Relaxed structures from a DFT study of Ni on Hf's site in HfSiO4 (I41/amd)

They can include metastable forms and reference structures, such as a clean host or a free molecule. Learned potentials proposed many of the starting structures, and made any amorphous part.

The perfect supercell (16 Hf, 64 O and 16 Si atoms), relaxed in HSE06:
96
Lattice="-6.5812 -6.5812 -5.9708 -6.5812 6.5812 5.9708 -6.5812 6.5812 -5.9708" pbc="T T T"
O -13.162 0.433 -10.779
Si -13.162 1.645 -9.703
O -14.374 1.645 -8.626
O -11.95 1.645 -8.626
Hf -9.872 1.645 -8.21
O -9.872 -2.857 -7.794
O -9.872 -0.433 -7.794
O -16.453 3.724 -7.794
O -9.872 3.724 -7.794
O -13.162 3.724 -7.133
Si -9.872 -1.645 -6.717
Hf -13.162 1.645 -6.717
Si -16.453 4.936 -6.717
Si -9.872 4.936 -6.717
O -11.084 1.645 -6.301
O -8.66 1.645 -6.301
O -11.084 -1.645 -5.64
O -8.66 -1.645 -5.64
O -17.665 4.936 -5.64
O -15.241 4.936 -5.64
O -11.084 4.936 -5.64
O -8.66 4.936 -5.64
Hf -6.581 -1.645 -5.224
Si -9.872 1.645 -5.224
Hf -13.162 4.936 -5.224
Hf -6.581 4.936 -5.224
O -6.581 -3.724 -4.808
O -13.162 0.433 -4.808
O -6.581 0.433 -4.808
O -13.162 2.857 -4.808
O -6.581 2.857 -4.808
O -13.162 7.015 -4.808
O -9.872 0.433 -4.148
O -9.872 2.857 -4.148
O -16.453 7.015 -4.148
O -9.872 7.015 -4.148
Hf -9.872 -1.645 -3.732
Si -13.162 1.645 -3.732
Si -6.581 1.645 -3.732
Hf -16.453 4.936 -3.732
Hf -9.872 4.936 -3.732
Si -13.162 8.226 -3.732
O -7.793 -1.645 -3.316
O -5.369 -1.645 -3.316
O -14.374 4.936 -3.316
O -11.95 4.936 -3.316
O -7.793 4.936 -3.316
O -5.369 4.936 -3.316
O -14.374 1.645 -2.655
O -11.95 1.645 -2.655
O -7.793 1.645 -2.655
O -5.369 1.645 -2.655
O -14.374 8.226 -2.655
O -11.95 8.226 -2.655
Si -6.581 -1.645 -2.239
Hf -9.872 1.645 -2.239
Hf -3.291 1.645 -2.239
Si -13.162 4.936 -2.239
Si -6.581 4.936 -2.239
Hf -9.872 8.226 -2.239
O -9.872 -0.433 -1.823
O -3.291 -0.433 -1.823
O -9.872 3.724 -1.823
O -9.872 6.148 -1.823
O -6.581 -0.433 -1.162
O -13.162 3.724 -1.162
O -6.581 3.724 -1.162
O -13.162 6.148 -1.162
O -6.581 6.148 -1.162
O -13.162 10.305 -1.162
Hf -13.162 1.645 -0.746
Hf -6.581 1.645 -0.746
Si -9.872 4.936 -0.746
Hf -13.162 8.226 -0.746
O -11.084 1.645 -0.33
O -8.66 1.645 -0.33
O -4.503 1.645 -0.33
O -2.079 1.645 -0.33
O -11.084 8.226 -0.33
O -8.66 8.226 -0.33
O -11.084 4.936 0.33
O -8.66 4.936 0.33
Si -9.872 1.645 0.746
Si -3.291 1.645 0.746
Hf -6.581 4.936 0.746
Si -9.872 8.226 0.746
O -6.581 2.857 1.162
O -9.872 2.857 1.823
O -3.291 2.857 1.823
O -9.872 7.015 1.823
O -9.872 9.438 1.823
Hf -9.872 4.936 2.239
O -7.793 4.936 2.655
O -5.369 4.936 2.655
Si -6.581 4.936 3.732
O -6.581 6.148 4.808

A periodic cell (29 Hf, 1 Ni, 120 O and 30 Si atoms, charge -1, net moment 3 μB), relaxed in HSE06:
180
Lattice="9.8718 3.2906 8.9562 3.2906 -9.8718 -8.9562 -3.2906 9.8718 -8.9562" pbc="T T T"
O 0.029 0.43 -16.726
Si 0.014 1.637 -15.657
O 1.212 -1.649 -15.259
O 1.218 1.637 -14.575
Hf 3.297 1.634 -14.178
O 3.288 -0.452 -13.762
O 0 3.717 -13.104
Si 3.286 -1.668 -12.69
Hf 0 1.638 -12.681
O 2.08 -4.995 -12.275
O 2.078 1.632 -12.264
O 4.499 1.619 -12.277
O 2.074 -1.667 -11.612
O 4.498 -1.669 -11.612
Si 3.287 -5.033 -11.182
Si 3.293 1.624 -11.193
Hf 0.011 4.931 -11.199
O -0.007 0.425 -10.78
O 6.579 0.421 -10.781
O -0.003 2.849 -10.78
O 6.564 2.838 -10.793
O 3.285 -6.215 -10.073
O 3.285 -3.781 -10.132
O 3.292 0.409 -10.119
O 3.297 2.838 -10.118
Hf 3.285 -1.683 -9.71
Si -0.004 1.637 -9.702
Si 6.577 1.637 -9.709
Hf 3.327 4.925 -9.708
Ni 3.392 -8.234 -9.515
O 1.204 -1.66 -9.295
O 5.368 -1.66 -9.293
O -1.203 4.937 -9.296
O 1.225 4.929 -9.295
O 5.401 4.929 -9.269
O 5.375 -4.938 -8.626
O 1.212 1.634 -8.633
O 5.367 1.637 -8.627
O 7.784 1.631 -8.628
O -1.204 8.212 -8.625
Hf 3.288 -4.975 -8.239
Si 6.581 -1.651 -8.215
Hf 3.29 1.629 -8.212
Si 0.012 4.931 -8.219
Si 6.662 4.931 -8.241
O 3.319 -7.027 -7.77
O 3.289 -2.878 -7.811
O 3.289 -0.456 -7.802
O 3.296 3.715 -7.8
O 3.298 6.141 -7.801
O 6.583 -2.862 -7.137
O 6.574 -0.438 -7.139
O 0.003 3.717 -7.146
O 6.624 3.724 -7.141
O 0.009 6.139 -7.138
O 6.623 6.138 -7.141
Hf 6.579 -4.946 -6.723
Si 3.289 -1.669 -6.728
Hf 0.002 1.637 -6.71
Hf 6.582 1.647 -6.724
Si 3.297 4.928 -6.725
Hf -0.004 8.215 -6.719
O 2.08 -4.953 -6.307
O 4.505 -4.949 -6.303
O 2.09 1.633 -6.324
O 4.503 1.638 -6.302
O 8.659 1.648 -6.307
O 2.079 8.219 -6.305
O 4.503 8.218 -6.305
O 8.656 -1.624 -5.659
O 2.078 -1.67 -5.649
O 4.5 -1.661 -5.649
O 2.085 4.936 -5.646
O 4.509 4.928 -5.649
O 8.671 4.929 -5.63
Si 3.291 -4.945 -5.231
Hf 6.581 -1.65 -5.231
Si 3.285 1.636 -5.229
Si 9.869 1.638 -5.231
Hf 0.003 4.908 -5.225
Hf 6.585 4.933 -5.239
Si 3.291 8.22 -5.228
O 6.592 -6.157 -4.808
O 6.588 -3.733 -4.813
O 0.043 0.431 -4.839
O 6.568 0.432 -4.814
O 0.044 2.843 -4.839
O 6.568 2.856 -4.812
O -0.002 6.994 -4.809
O 6.58 7.014 -4.811
O 3.288 -3.732 -4.153
O 9.791 -3.71 -4.186
O 3.274 0.423 -4.156
O 9.867 0.427 -4.152
O 3.274 2.85 -4.156
O 3.29 7.008 -4.152
O 3.292 9.431 -4.15
O 9.869 2.848 -4.148
Si 6.596 -4.943 -3.73
Hf 9.87 -1.665 -3.74
Hf 3.283 -1.649 -3.736
Si -0.024 1.637 -3.73
Si 6.555 1.643 -3.733
Hf 3.285 4.923 -3.735
Si 6.584 8.231 -3.736
O 5.365 -1.654 -3.323
O 1.208 -1.614 -3.313
O 7.785 -1.64 -3.328
O 1.208 4.89 -3.313
O 5.366 4.938 -3.322
O 7.79 4.935 -3.319
O 5.374 -4.945 -2.662
O 5.345 1.643 -2.654
O 7.775 1.643 -2.661
O 5.372 8.232 -2.658
O 7.795 8.231 -2.657
O 7.793 -4.943 -2.639
O 1.171 1.637 -2.646
Hf 9.924 -4.943 -2.237
Si 6.577 -1.65 -2.247
Hf 3.218 1.638 -2.227
Hf 9.858 1.633 -2.246
Si 6.576 4.941 -2.243
Hf 3.29 8.221 -2.245
O 3.292 -2.864 -1.829
O 9.854 -2.853 -1.839
O 3.295 -0.446 -1.83
O 9.867 -0.437 -1.829
O 3.293 3.722 -1.833
O 3.287 6.143 -1.83
O 6.582 -2.861 -1.168
O 6.575 -0.439 -1.169
O 6.576 3.728 -1.166
O 6.58 6.156 -1.168
O 6.578 10.346 -1.177
Si 3.292 -1.653 -0.751
Si 9.867 -1.652 -0.755
Hf 6.556 1.644 -0.757
Si 3.289 4.93 -0.754
Hf 6.586 8.248 -0.756
O 11.141 -4.942 -0.381
O 2.072 1.637 -0.342
O 4.486 1.637 -0.325
O 8.65 1.637 -0.341
O 4.503 8.226 -0.336
O 4.505 -1.652 0.326
O 8.656 -1.653 0.326
O 11.073 -1.645 0.328
O 4.503 4.931 0.318
O 8.656 4.931 0.329
Hf 6.581 -1.652 0.74
Si 3.266 1.635 0.746
Si 9.861 1.634 0.737
Hf 6.579 4.938 0.744
Hf 6.579 11.54 0.717
O 6.588 9.445 1.142
O 6.582 0.427 1.154
O 6.576 2.851 1.155
O 6.584 7.022 1.151
O 3.279 0.424 1.829
O 9.863 0.425 1.816
O 3.282 2.846 1.829
O 9.866 2.848 1.81
Hf 9.876 -1.654 2.231
Si 6.579 1.638 2.232
Si 6.583 8.237 2.227
O 5.365 4.933 2.622
O 7.786 4.932 2.661
O 5.366 1.619 3.305
O 7.791 1.641 3.31
O 7.793 8.227 3.307
Hf 9.871 1.655 3.731
Si 6.559 4.93 3.726
O 9.874 -0.431 4.145
O 6.5 3.699 4.771
Hf 6.581 1.652 5.22
O 8.662 1.687 5.638
O 8.513 4.928 6.07
Si 9.869 1.726 6.731
O 9.867 2.908 7.84

A periodic cell (29 Hf, 1 Ni, 120 O and 30 Si atoms, charge -1, net moment 3 μB), relaxed in HSE06:
180
Lattice="9.8718 3.2906 8.9562 3.2906 -9.8718 -8.9562 -3.2906 9.8718 -8.9562" pbc="T T T"
O 0 0.288 -16.525
Si 0.001 1.622 -15.682
O 1.23 -1.725 -15.227
O 1.207 1.689 -14.573
Hf 3.274 1.646 -14.187
O 3.288 -0.434 -13.766
O 0.005 3.736 -13.087
Si 3.291 -1.646 -12.687
Hf 0.001 1.648 -12.701
O 2.083 -4.944 -12.284
O 2.081 1.64 -12.266
O 4.504 1.638 -12.272
O 2.078 -1.649 -11.611
O 4.502 -1.644 -11.609
Si 3.294 -4.96 -11.201
Si 3.295 1.636 -11.193
Hf 0.009 4.936 -11.2
O -0.002 0.43 -10.785
O 6.582 0.431 -10.781
O 6.573 2.848 -10.783
O 0.005 2.858 -10.779
O 3.292 -6.154 -10.113
O 3.292 -3.74 -10.131
O 3.292 0.424 -10.114
O 3.298 2.85 -10.117
Ni 3.291 -8.125 -9.898
Hf 3.285 -1.67 -9.699
Si 0.001 1.642 -9.71
Si 6.581 1.641 -9.701
Hf 3.321 4.932 -9.701
O 5.368 -1.65 -9.287
O 1.2 -1.65 -9.289
O -1.2 4.943 -9.294
O 1.229 4.938 -9.292
O 5.419 4.931 -9.28
O 5.375 -4.93 -8.626
O 1.213 1.639 -8.631
O 5.366 1.642 -8.626
O 7.781 1.629 -8.617
O -1.2 8.211 -8.618
Hf 3.291 -5.008 -8.229
Si 6.579 -1.648 -8.209
Hf 3.295 1.633 -8.21
Si 0.014 4.939 -8.219
Si 6.671 4.933 -8.229
O 3.292 -7.053 -7.809
O 3.286 -2.881 -7.801
O 3.286 -0.451 -7.794
O 3.305 3.721 -7.8
O 3.307 6.144 -7.8
O 6.583 -2.861 -7.132
O 6.569 -0.44 -7.128
O 0.006 3.724 -7.148
O 6.633 3.726 -7.137
O 0.019 6.145 -7.135
O 6.62 6.144 -7.142
Hf 6.578 -4.943 -6.72
Si 3.286 -1.671 -6.723
Hf 0 1.646 -6.731
Hf 6.594 1.644 -6.716
Si 3.306 4.932 -6.722
Hf -0.014 8.228 -6.72
O 2.079 -4.952 -6.299
O 4.506 -4.951 -6.3
O 2.081 1.643 -6.308
O 4.502 1.642 -6.303
O 8.639 1.565 -6.27
O 2.079 8.229 -6.305
O 4.502 8.227 -6.304
O 2.073 -1.657 -5.643
O 4.496 -1.657 -5.642
O 8.662 -1.637 -5.643
O 2.09 4.934 -5.65
O 4.516 4.935 -5.646
O 8.667 4.981 -5.616
Si 3.292 -4.94 -5.227
Hf 6.578 -1.645 -5.225
Si 3.291 1.644 -5.225
Si 9.87 1.624 -5.226
Hf 0.004 4.943 -5.234
Hf 6.602 4.94 -5.231
Si 3.289 8.228 -5.227
O 6.599 -6.148 -4.806
O 6.59 -3.726 -4.807
O 0 0.445 -4.826
O 6.553 0.43 -4.796
O 0.001 2.864 -4.837
O 6.574 2.858 -4.807
O 0.019 7.012 -4.804
O 6.574 7.022 -4.809
O 3.29 -3.722 -4.154
O 9.878 -3.721 -4.153
O 3.288 2.859 -4.153
O 9.869 2.851 -4.16
O 3.291 7.016 -4.15
O 3.292 9.44 -4.15
O 3.28 0.433 -4.149
O 9.868 0.43 -4.122
Si 0.001 1.66 -3.755
Si 6.598 -4.937 -3.728
Hf 3.281 -1.643 -3.732
Hf 9.875 -1.646 -3.732
Si 6.564 1.648 -3.726
Hf 3.295 4.933 -3.736
Si 6.582 8.234 -3.73
O 5.367 -1.652 -3.317
O 1.205 -1.601 -3.315
O 7.79 -1.642 -3.318
O 1.214 4.925 -3.328
O 5.371 4.946 -3.317
O 7.793 4.94 -3.31
O 5.384 -4.937 -2.653
O 7.778 1.649 -2.651
O 1.208 1.675 -2.686
O 5.369 8.235 -2.655
O 7.795 8.233 -2.656
O 7.807 -4.936 -2.645
O 5.356 1.653 -2.642
Hf 9.904 -4.938 -2.217
Si 6.579 -1.645 -2.24
Hf 3.26 1.644 -2.217
Hf 9.862 1.644 -2.244
Si 6.579 4.949 -2.237
Hf 3.29 8.227 -2.239
O 3.291 -2.858 -1.828
O 9.867 -2.85 -1.83
O 3.297 -0.441 -1.828
O 9.869 -0.432 -1.818
O 3.298 3.733 -1.831
O 3.29 6.151 -1.826
O 6.589 -2.857 -1.163
O 6.575 -0.432 -1.163
O 6.573 3.734 -1.16
O 6.581 6.162 -1.16
O 6.581 10.337 -1.186
Si 3.292 -1.648 -0.747
Si 9.871 -1.646 -0.746
Hf 6.553 1.651 -0.743
Si 3.291 4.938 -0.749
Hf 6.585 8.264 -0.748
O 11.144 -4.94 -0.383
O 2.02 1.642 -0.383
O 4.454 1.643 -0.323
O 8.644 1.645 -0.331
O 4.5 8.229 -0.332
O 4.508 -1.646 0.326
O 8.658 -1.648 0.331
O 11.078 -1.642 0.333
O 4.502 4.938 0.33
O 8.661 4.934 0.324
Hf 6.58 -1.645 0.746
Si 3.202 1.644 0.726
Si 9.859 1.641 0.744
Hf 6.579 4.948 0.743
Hf 6.581 11.57 0.737
O 6.582 9.439 1.14
O 6.569 0.437 1.158
O 6.569 2.86 1.158
O 6.583 7.02 1.162
O 3.242 0.436 1.818
O 9.862 0.431 1.823
O 3.252 2.854 1.814
O 9.866 2.855 1.819
Hf 9.878 -1.65 2.236
Si 6.57 1.649 2.237
Si 6.582 8.242 2.23
O 7.792 4.937 2.648
O 5.37 4.934 2.654
O 5.36 1.648 3.312
O 7.786 1.645 3.312
O 7.795 8.238 3.308
Hf 9.868 1.65 3.74
Si 6.583 4.937 3.731
O 9.873 -0.426 4.15
O 6.591 3.726 4.808
Hf 6.583 1.65 5.226
O 8.662 1.688 5.641
O 8.665 4.965 6.27
Si 9.87 1.727 6.741
O 9.87 2.916 7.838

A periodic cell (29 Hf, 1 Ni, 120 O and 30 Si atoms, charge -2, net moment 2 μB), relaxed in HSE06:
180
Lattice="9.8718 3.2906 8.9562 3.2906 -9.8718 -8.9562 -3.2906 9.8718 -8.9562" pbc="T T T"
O 0 0.336 -16.555
Si 0 1.645 -15.662
O 1.228 -1.699 -15.226
O 1.211 1.645 -14.547
Hf 3.274 1.644 -14.182
O 3.293 -0.438 -13.761
O 0.004 3.737 -13.098
Si 3.292 -1.649 -12.684
Hf 0 1.645 -12.698
O 2.084 -4.959 -12.282
O 2.081 1.64 -12.255
O 4.503 1.632 -12.27
O 2.077 -1.645 -11.612
O 4.506 -1.641 -11.61
Si 3.292 -4.978 -11.184
Si 3.297 1.632 -11.188
Hf 0.008 4.94 -11.201
O -0.004 0.43 -10.778
O 6.587 0.428 -10.777
O 6.568 2.843 -10.789
O 0.004 2.86 -10.778
O 3.292 -3.724 -10.152
O 3.291 -6.157 -10.092
O 3.295 0.421 -10.11
O 3.297 2.847 -10.113
Hf 3.288 -1.679 -9.697
Si 0 1.645 -9.708
Si 6.583 1.643 -9.702
Hf 3.314 4.931 -9.703
O 1.204 -1.654 -9.292
O 5.372 -1.648 -9.285
O -1.204 4.944 -9.292
O 1.222 4.941 -9.293
O 5.361 4.935 -9.255
O 5.381 -4.926 -8.616
O 1.213 1.641 -8.632
O 5.367 1.643 -8.629
O 7.782 1.635 -8.616
O -1.199 8.219 -8.614
Hf 3.291 -5.024 -8.226
Si 6.581 -1.645 -8.207
Hf 3.296 1.633 -8.206
Si 0.01 4.944 -8.218
Si 6.627 4.935 -8.225
O 3.289 -2.874 -7.812
O 3.29 -0.447 -7.79
O 3.288 3.719 -7.792
O 3.287 6.148 -7.793
O 3.292 -6.918 -7.599
O 0.004 3.727 -7.152
O 6.594 -2.856 -7.129
O 6.569 -0.435 -7.129
O 6.602 3.727 -7.126
O 0.015 6.149 -7.134
O 6.602 6.143 -7.126
Hf 6.572 -4.942 -6.715
Si 3.291 -1.674 -6.726
Hf 0 1.645 -6.731
Hf 6.591 1.651 -6.715
Si 3.297 4.934 -6.719
Hf -0.013 8.232 -6.715
O 2.063 -4.882 -6.27
O 4.523 -4.882 -6.269
O 2.086 1.641 -6.308
O 4.504 1.643 -6.311
O 8.64 1.591 -6.269
O 2.079 8.23 -6.301
O 4.503 8.223 -6.301
O 2.078 -1.662 -5.648
O 4.502 -1.668 -5.645
O 8.661 -1.623 -5.645
O 2.083 4.936 -5.644
O 4.507 4.942 -5.644
O 8.661 4.936 -5.591
Si 3.293 -4.921 -5.223
Hf 6.581 -1.645 -5.223
Si 3.298 1.642 -5.224
Si 9.87 1.63 -5.223
Hf 0.002 4.933 -5.226
Hf 6.598 4.937 -5.226
Si 3.291 8.226 -5.224
O 0 0.433 -4.863
O 0.001 2.857 -4.863
O 6.597 -6.147 -4.801
O 6.61 -3.721 -4.798
O 6.553 0.43 -4.798
O 6.566 2.856 -4.801
O 0.016 7.009 -4.801
O 6.579 7.018 -4.805
O 9.849 -3.712 -4.166
O 3.314 0.421 -4.165
O 3.314 2.865 -4.165
O 3.292 -3.719 -4.128
O 9.871 0.428 -4.128
O 9.868 2.844 -4.142
O 3.287 7.014 -4.148
O 3.294 9.438 -4.148
Si 0 1.645 -3.777
Si 6.606 -4.936 -3.723
Hf 9.878 -1.652 -3.731
Hf 3.285 -1.639 -3.731
Si 6.557 1.645 -3.723
Hf 3.29 4.926 -3.734
Si 6.58 8.23 -3.728
O 5.371 -1.656 -3.316
O 1.207 -1.622 -3.325
O 7.792 -1.635 -3.316
O 1.21 4.911 -3.325
O 5.369 4.949 -3.313
O 7.792 4.941 -3.298
O 1.257 1.645 -2.784
O 5.383 -4.936 -2.656
O 7.78 1.645 -2.656
O 5.367 8.222 -2.654
O 7.795 8.226 -2.656
O 7.808 -4.94 -2.637
O 5.355 1.649 -2.637
Hf 9.926 -4.937 -2.206
Si 6.581 -1.645 -2.239
Hf 3.237 1.646 -2.206
Hf 9.864 1.641 -2.244
Si 6.576 4.948 -2.232
Hf 3.291 8.226 -2.238
O 3.289 -2.858 -1.817
O 9.858 -2.846 -1.831
O 3.305 -0.444 -1.831
O 9.874 -0.433 -1.817
O 3.304 3.738 -1.833
O 3.285 6.153 -1.821
O 6.584 -2.856 -1.161
O 6.579 -0.434 -1.161
O 6.575 3.734 -1.157
O 6.577 6.16 -1.154
O 6.58 10.305 -1.196
Ni 0.001 1.645 -1.073
Si 3.292 -1.643 -0.743
Si 9.871 -1.648 -0.743
Hf 6.558 1.65 -0.747
Si 3.289 4.938 -0.746
Hf 6.585 8.26 -0.741
O 11.077 -4.937 -0.373
O 2.086 1.646 -0.373
O 4.511 1.646 -0.299
O 8.651 1.64 -0.337
O 4.501 8.229 -0.329
O 8.654 -1.65 0.33
O 4.509 -1.641 0.33
O 11.071 -1.638 0.342
O 4.505 4.938 0.327
O 8.659 4.94 0.324
Hf 6.581 -1.645 0.749
Si 3.245 1.646 0.731
Si 9.862 1.637 0.739
Hf 6.576 4.948 0.75
Hf 6.581 11.605 0.731
O 6.583 9.454 1.144
O 6.585 0.433 1.163
O 6.584 2.861 1.164
O 6.582 7.028 1.166
O 3.27 0.438 1.83
O 9.857 0.432 1.822
O 3.271 2.854 1.83
O 9.868 2.854 1.804
Hf 9.885 -1.652 2.242
Si 6.576 1.647 2.237
Si 6.581 8.255 2.23
O 5.368 4.937 2.645
O 7.786 4.94 2.649
O 5.365 1.639 3.312
O 7.789 1.645 3.312
O 7.794 8.243 3.309
Hf 9.87 1.648 3.73
Si 6.574 4.938 3.732
O 9.857 -0.428 4.156
O 6.558 3.716 4.791
Hf 6.583 1.655 5.222
O 8.662 1.67 5.631
O 8.615 4.936 6.173
Si 9.87 1.688 6.728
O 9.872 2.866 7.82
